Simulation summary

amorphous In-Ga-Zn oxide (In:Ga:Zn = 3:1:1), O atom (bonded to 3 In and 1 Zn; 3.64 Å from the defect) at an O vacancy with one H 2.1 Å away (charge -1; as H on metal; the missing O was bonded to 1 In and 3 Zn; the metals nearest to the vacant site are Zn at 1.6 Å, Zn at 1.9 Å, In at 2.0 Å, Zn at 2.7 Å and Zn at 3.3 Å) / LAK on r2SCAN geometries (remark: such values missed their lab check; a learned potential made the glass; it may ionize in a larger cell; metals trap two of the electrons, and in HSE06 such forms are almost never as stable as charge +1) / electric quadrupole coupling constant C_Q of the O-17 nucleus 2.16 MHz
amorphous In-Zn oxide (In:Zn = 1:3), O atom (bonded to 1 In and 3 Zn; 3.87 Å from the defect) at interstitial H (charge -1; as H on metal; nearest metals Zn at 1.6 Å, Zn at 1.7 Å, Zn at 2.7 Å, In at 2.9 Å and Zn at 3.2 Å) / r²SCAN (remark: such values missed their lab check; a learned potential made the glass; usually not the lowest form at this charge; includes a lasting rearrangement of the glass) / electric quadrupole coupling constant C_Q of the O-17 nucleus 2.91 MHz / EFG asymmetry parameter η 0.05
amorphous Ga<sub>2</sub>O<sub>3</sub> (a-Ga<sub>2</sub>O<sub>3</sub>), O atom (bonded to 3 Ga; 2.83 Å from the defect) at an O vacancy holding one H (charge +1; as H on metal; the missing O was bonded to 3 Ga; nearest metals Ga at 1.9 Å, Ga at 1.9 Å, Ga at 2.2 Å, Ga at 3.2 Å and Ga at 3.4 Å) / LAK on r2SCAN geometries (remark: such values missed their lab check; a learned potential made the glass) / electric quadrupole coupling constant C_Q of the O-17 nucleus 5.01 MHz
amorphous Ga-Zn oxide (Ga:Zn = 1:1), O atom (bonded to 1 Ga and 3 Zn; 3.60 Å from the defect) at an O vacancy holding one H (charge -1; as H on metal; the missing O was bonded to 2 Ga and 1 Zn; nearest metals Ga at 1.8 Å, Ga at 1.8 Å, Zn at 2.4 Å, Zn at 3.0 Å and Zn at 3.3 Å) / HSE06 on r2SCAN geometries (remark: such values missed their lab check; a learned potential made the glass; metals trap two of the electrons) / electric quadrupole coupling constant C_Q of the O-17 nucleus -3.17 MHz